Calculated properties

At the DFT (r2SCAN) level, Sc4GaCBi (Cmcm, no. 63) shows an occupation n_3d per Sc atom of 1.8, a mean energy of the filled scandium 3d states measured from the Fermi level of -2.30 eV, an occupation n_4s per Ga atom of 1.3, a mean energy of the filled gallium 4s states measured from the Fermi level of -6.18 eV, an occupation n_4p per Ga atom of 2.9 and a mean energy of the filled gallium 4p states measured from the Fermi level of -1.44 eV.

At the DFT (r2SCAN) level, TiCr2Co9 (R3m, no. 160) shows a Ti atomic magnetic moment μ(Ti) of -0.58 μ_B.

At the DFT (r2SCAN) level, La4AuGa12 (Im-3m, no. 229) shows an unscreened Drude plasma frequency ħω_p of 3.92 eV, a ħω of the lowest plasmon of 13.42 eV, a localized surface plasmon resonance quality factor −ε1/ε2 at 633 nm of 0.47, a solar absorptance αs (opaque) of 31 %, a luminous transmittance of a 10 nm thick film of 16 % and an average imaginary part of the interband relative permittivity (800–2500 nm) of 59.

At the DFT (r2SCAN) level, Co2Nb9S6 (P-62m) shows a first-neighbor distance r(Nb–S) of 2.41 Å and a first-neighbor distance r(Co–Nb) of 2.51 Å.